Calculations on the monoclinic rubidium hyperoxide(010) surface [C2/c] (t$_{film}$ = 9.0 Å) with r²SCAN yield a density of states within about 0.2 eV of the Fermi energy of 1.701 states/eV per atom.
Calculations on the trigonal TiHfAsP(11$\bar{2}$0) surface [P$\bar{3}$m1] (t$_{film}$ = 3.6 Å) with rev-vdW-DF2 (remark: doubtful: it includes the strain energy of another functional's geometry) yield a surface energy γ of 1.50 J/m².
With HSE, we obtain for hexagonal Zr$_{6}$SiSb$_{2}$ [P$\bar{6}$2m] (remark: doubtful: it includes the strain energy of another functional's geometry) a formation energy from the elements of -0.87 eV atom⁻¹.
Calculations on a hafnium dopant on a zirconium site (Hf$_{Zr}$) in tetragonal NiZrGe$_{2}$ [P4/nmm] (1 of 8 replaced) with r²SCAN yield a density of states within about 0.4 eV of the Fermi energy of 0.618 states/eV per atom.
Calculations on the (100) surface of TiSiSb [P4/nmm] (9.0 Å film) with vdW-DF-cx (remark: doubtful: it includes the strain energy of another functional's geometry) yield a surface energy γ of 1.76 J/m².
Calculations on an oxygen dopant on a fluorine site (O$_{F}$) (site 3 of 4) in orthorhombic chromium(V) fluoride [Pbcm] (1 of 20 replaced) with HSE yield a calculated E$_{gap}$ (HOMO-LUMO) of 2.964 eV, a total spin moment per cell of 3 Bohr magnetons and a maximum site-projected spin moment of 0.903 Bohr magnetons.
Calculations on a mercury dopant on an indium site (Hg$_{In}$) (site 2 of 2) in rhombohedral In$_{2}$Zn$_{3}$Se$_{6}$ [R3] (1 of 6 replaced) with GGA-PBEsol yield a substitution energy E$_{sub}$ of 1.56 eV.
Calculations on the tetragonal InPd$_{2}$Zr$_{3}$(110) surface [P4/mmm] (t$_{film}$ = 4.4 Å) with GGA-PBEsol yield a density of states within about 0.2 eV of the Fermi energy of 1.452 states/eV per atom.